Simulation summary

Calculations on the (001) surface of Ta2Al (I41/amd) (12.9 Å film) with r2SCAN yield a work function of 4.6 eV.
Calculations on a neutral Al antisite on the Ga site (Al<sub>Ga</sub>) (site 4 of 4) in Al<sub>3</sub>Ga<sub>4</sub>InN<sub>8</sub> (Cm) (periodic cell with 32 atoms) with r2SCAN yield a calculated widest gap near the Fermi level of 2.399 eV and a calculated gap between filled and empty levels of 2.399 eV.
With vdW-DF3-opt1, we obtain for SnRh<sub>6</sub>Mo (P4/mmm) a volume of 14 Å³/atom.
Calculations on Co2Ge3O8 (C2/m) with PET-OMat-S (machine-learned potential) (remark: without LO-TO splitting) yield a highest zone-center phonon of 705 cm-1.
With PET-OMat-S (machine-learned potential), we obtain for Co3RhNi4Cu6 (Pm) a bulk modulus of 165 GPa.
Calculations on double perovskite WCdBa<sub>2</sub>O<sub>6</sub> with r2SCAN yield a lattice constant a of 8.363 Å.
With HISS, we obtain for the MoTa(100) surface (C2/m) (film thickness 11.9 Å) (remark: doubtful: it includes the strain energy of another functional's geometry) a surface energy of 3.4 J/m2.
With LDA, we obtain for the Zn<sub>4</sub>HgTe<sub>5</sub>(100) surface (Imm2) (film thickness 4.3 Å) an ionization potential of 5.5 eV.
Calculations on a neutral vacant Ag site (Va<sub>Ag</sub>) (site 1 of 3) in Ag<sub>5</sub>Pt<sub>3</sub> (P4/mmm) (periodic cell with 32 atoms) with PBEsol (remark: doubtful) yield a density of states within about 0.4 eV of the Fermi level of 0.741 states/eV per atom.
With SCAN0, we obtain for Sn at the Ga position (Sn<sub>Ga</sub>) in AlGaCaS<sub>4</sub> (C2/c) (substitution level 1/6) (remark: doubtful) a calculated widest gap near the Fermi level of 1.759 eV.
Calculations on Ge at the As position (Ge<sub>As</sub>) (site 2 of 3) in Ga<sub>7</sub>P<sub>4</sub>As<sub>3</sub> (Cm) (substitution level 1/9) with MS-PBEl (remark: doubtful: it includes the strain energy of another functional's geometry) yield a substitution energy of 1.4 eV.
Calculations on perovskite URbO<sub>3</sub> with r2SCANh (remark: doubtful) yield a calculated widest gap near the Fermi level of 2.605 eV.
With HSEsol, we obtain for GaAuMg<sub>2</sub>Sr (I4mm) a density of states within about 0.2 eV of the Fermi level of 0.557 states/eV per atom.
Calculations on Co substituting for Fe (next to 8 Fe and 4 Ni) in MnFe6Pt2Ni (P4mm) (8.33% Co) with PBEsol yield a lattice constant a of 2.656 Å, a lattice constant c of 16.80 Å, a mean distance from the doped site to its 12 nearest neighbours of 2.502 Å and a change in volume per atom of -0.362 %.
Calculations on the Ti<sub>4</sub>HfN<sub>5</sub>(110) surface (I4/mmm) (film thickness 6.4 Å) with AM05 yield a density of states within about 0.2 eV of the Fermi level of 0.399 states/eV per atom.
With TASK, we obtain for the ZnPtSr(10-10) surface (P-62m) (film thickness 12.5 Å) a calculated band gap of 0.0 eV.